## free-standing (010) slab of monoclinic (P21/c) Hf<sub>0.5</sub>Zr<sub>0.5</sub>O<sub>2</sub> with 6 cation layers, Hf and Zr on alternating planes, each surface covered with 2 NH<sub>3</sub> per 27 Å² cell
r2SCAN+rVV10 results
remark: not checked against measurements; sensitive to the arrangement of H; the k-mesh can miss a band edge
electron affinity (from the bulk band edge, face with the higher vacuum level): 0.54 eV
electron affinity (from the bulk band edge, face with the lower vacuum level): 0.46 eV

## a free-standing (-111) film of 5 cation layers cut from monoclinic (P21/c) ZrO2, at +1.5% biaxial strain, bare
one-shot HSE06 on r2SCAN+rVV10 orbitals and geometries results
remark: not checked against measurements; the k-mesh can miss a band edge
electron affinity (from the bulk band edge, mean of both faces): 2.46 eV

## freestanding (110)-oriented tetragonal HfO<sub>2</sub> (P42/nmc) thin film with a thickness of 8 cation layers, H<sub>2</sub>O adsorbed on both surfaces at 2 per 26 Å² each, indexed to lattice parameters 3.6, 3.6 and 5.2 Å
HSE06 on r2SCAN+rVV10 geometries results
remark: not checked against measurements; it may have no barrier to the lower form; sensitive to the arrangement of H; only metastable; the k-mesh can miss a band edge
electron affinity (from the bulk band edge, mean of both faces): 0.41 eV

## isolated AlN(11-20) slab of 10 cation planes built from the P6_3mc wurtzite phase, H<sub>2</sub>O uptake: 1 per 27 Å² per face
one-shot HSE06 on r2SCAN+rVV10 orbitals and geometries results
remark: not checked against measurements; sensitive to the arrangement of H; the k-mesh can miss a band edge
electron affinity (from the bulk band edge, mean of both faces): 1.33 eV